First-principles data

KNa$_2$P$_3$O$_9$ [P$\bar{1}$, no. 2], Tb$_\text{Na}$, site multiplicity 2, Wyckoff letter i, coordinates 0.23, 0.93, 0.83 by DD-RSH-CAM (remark: further charges may be stable; 4f levels left out) => (+/2+) defect level above the top of the valence band 7.62 eV, (+/2+) defect level below the bottom of the conduction band 2.75 eV
SrCu$_2$GeS$_4$ [P3$_2$21, no. 154], Sr$_\text{Cu}$ by r2SCAN with HSE06 band edges (remark: further charges may be stable) => (−/+) defect level above the top of the valence band 1.80 eV, (−/+) defect level below the bottom of the conduction band 0.59 eV
DyMoO$_4$Cl [C2/m, no. 12], Mn$_\text{Mo}$ by hybrid DFT (HSE06) (remark: further charges may be stable; 4f levels left out) => (0/+) defect level above the top of the valence band 0.21 eV, (0/+) defect level below the bottom of the conduction band 3.59 eV, (−/0) defect level above the top of the valence band 1.13 eV, (−/0) defect level below the bottom of the conduction band 2.67 eV, (2−/−) defect level above the top of the valence band 2.95 eV, (2−/−) defect level below the bottom of the conduction band 0.85 eV
ordered Ge$_{0.3125}$Si$_{0.6875}$ [P1, no. 1], In$_\text{Ge}$, site 1a: 0.49 0.43 0.69 by hybrid DFT (HSE06) => (−/0) defect level above the top of the valence band 0.03 eV, (−/0) defect level below the bottom of the conduction band 1.05 eV